{"compound": "intermediate 2 for HF-aided hydrolysis of the Si–O bond of Si(OH)2F–OSi(OH)3, a cluster model of SiO2, in water", "system": "3 further explicit waters, etchant at 1 mol/L, associative path; at this point: adduct", "method": "B3LYP-D4/C-PCM", "Si–O distance to the leaving group [angstrom]": 1.893}
{"compound": "first transition state in the aqueous cleavage of the Si-O bond of Si(OH)2-O in the ring Si(OH)2O(SiH2O)4 (a cluster model of SiO2) by H3PO4 with H3O⁺", "system": "3 further explicit waters, etchant at 1 mol/L, its parts already together, associative path; at this point: Si-O forms", "method": "B3LYP-D4/C-PCM", "Si–O distance to the leaving group [angstrom]": 1.682, "abs(ν_imag) [cm^-1]": 114, "d(Si–O) of the forming bond [angstrom]": 2.316, "angle θ between the incipient bond and the bond to the leaving group (LG) [deg]": 178}
{"compound": "third transition state in the aqueous cleavage of the Si-O bond of Si(OSiH3)(OH)2-OH (a cluster model of SiO2) by F⁻ with NH4⁺", "system": "3 further explicit waters, etchant at 1 mol/L, its parts already together, associative path; at this point: Si-O breaks and H transfer", "method": "B3LYP-D4/C-PCM", "Si–O distance to the leaving group [angstrom]": 2.194, "abs(ν_imag) [cm^-1]": 110}
{"compound": "transition state of the gas-phase silylation Cu(dmap)2 + Si2H6 → Cu(SiH3)(dmap) + SiH3OCH(CH2N(CH3)2)(CH3)", "system": "doublet path; dmap: 1-dimethylamino-2-propoxide", "method": "ωB97X-D3(BJ)", "bond-forming Si···O distance [angstrom]": 1.85, "Mayer bond order of the forming Si-O bond": 0.60}
{"compound": "the second intermediate in the aqueous cleavage of the Si-O bond of SiF3-OSi(OH)3 (a cluster model of SiO2) by water", "system": "4 further explicit waters, in pure water, associative path; at this point: adduct", "method": "B3LYP-D4/C-PCM", "Si–O distance to the leaving group [angstrom]": 1.644}
{"compound": "third transition state in the aqueous cleavage of the Si-O bond of Si(OH)3-OB(OH)2 (a cluster model of borosilicate glass) by two HF", "system": "3 further explicit waters, etchant at 1 mol/L, its parts already together, associative path; at this point: Si-O breaks", "method": "B3LYP-D4/C-PCM", "Si–O distance to the leaving group [angstrom]": 2.221, "abs(ν_imag) [cm^-1]": 101}
{"compound": "the second intermediate in the aqueous cleavage of the Si-O bond of Si(OSiH3)F2-OSiH3 (a cluster model of SiO2) by HF2⁻", "system": "1 further explicit water, etchant at 1 mol/L, associative path; at this point: adduct", "method": "B3LYP-D4/C-PCM", "Si–O distance to the leaving group [angstrom]": 1.755}
{"compound": "second transition state in the aqueous cleavage of the Si-O bond of Si(OH)3-OAs(OH)2 (a cluster model of arsenic-doped oxide) by H3PO4 with H3O⁺", "system": "3 further explicit waters, etchant at 1 mol/L, its parts already together, associative path; at this point: Si-O breaks and 2 H transfers", "method": "B3LYP-D4/C-PCM", "Si–O distance to the leaving group [angstrom]": 1.835, "abs(ν_imag) [cm^-1]": 709}
{"compound": "fourth transition state in the aqueous cleavage of the Si-O bond of SiF3-OSn(OH)3 (a cluster model of a silicate of Sn) by H3PO4", "system": "3 further explicit waters, etchant at 1 mol/L, associative path; at this point: H transfer", "method": "B3LYP-D4/C-PCM", "Si–O distance to the leaving group [angstrom]": 1.855, "abs(ν_imag) [cm^-1]": 402}
{"compound": "first transition state in the aqueous cleavage of the Si-O bond of Si((CH2)3NH2)(OH)2-OSiH3 (a cluster model of a low-k film or a silane's monolayer) by H3PO4", "system": "3 further explicit waters, etchant at 1 mol/L, associative path; at this point: Si-O forms", "method": "B3LYP-D4/C-PCM", "Si–O distance to the leaving group [angstrom]": 1.716, "abs(ν_imag) [cm^-1]": 79, "d(Si–O) of the forming bond [angstrom]": 2.119, "angle θ between the incipient bond and the bond to the leaving group (LG) [deg]": 175}
{"compound": "the first transition state in the aqueous cleavage of the Si-O bond of Si(CH2Cl)(CH3)2-OSiH3 (a cluster model of a silylated oxide or low-k film) by water", "system": "3 further explicit waters, in pure water, associative path; at this point: Si-O forms", "method": "B3LYP-D4/C-PCM", "Si–O distance to the leaving group [angstrom]": 1.781, "abs(ν_imag) [cm^-1]": 62, "d(Si–O) of the forming bond [angstrom]": 1.970, "angle θ between the incipient bond and the bond to the leaving group (LG) [deg]": 79}
{"compound": "second transition state in the aqueous cleavage of the Si-O bond of Si(NH2)3-OSiH3 (a cluster model of silicon oxynitride) by OH⁻ with N(CH3)4⁺", "system": "3 further explicit waters, etchant at 1 mol/L, its parts already together, associative path; at this point: Si-O breaks", "method": "B3LYP-D4/C-PCM", "Si–O distance to the leaving group [angstrom]": 2.353, "abs(ν_imag) [cm^-1]": 166}
{"compound": "first transition state in the aqueous cleavage of the Si-O bond of Si(OH)3-OSi(NH2)3 (a cluster model of silicon oxynitride) by F⁻", "system": "3 further explicit waters, etchant at 1 mol/L, associative path; at this point: Si-F forms", "method": "B3LYP-D4/C-PCM", "Si–O distance to the leaving group [angstrom]": 1.630, "abs(ν_imag) [cm^-1]": 177, "d(Si–F) of the forming bond [angstrom]": 2.177, "angle θ between the incipient bond and the bond to the leaving group (LG) [deg]": 85}
{"compound": "the third transition state in the aqueous cleavage of the Si-O bond of SiF3-OAl(OH)3⁻ (a cluster model of a silicate of Al) by water", "system": "3 further explicit waters, in pure water, associative path; at this point: H transfer", "method": "B3LYP-D4/C-PCM", "Si–O distance to the leaving group [angstrom]": 1.680, "abs(ν_imag) [cm^-1]": 600}
{"compound": "TS3 of the acid hydrolysis of the Si-O bond in Si(OH)3-OSi(OH)2F (a SiO2 cluster model) with H3O⁺ in water", "system": "3 further explicit waters, etchant at 1 mol/L, associative path; at this point: Si-O breaks and H transfer", "method": "B3LYP-D4/C-PCM", "remark": "a structure keeps a stray imaginary mode", "Si–O distance to the leaving group [angstrom]": 2.016, "abs(ν_imag) [cm^-1]": 442}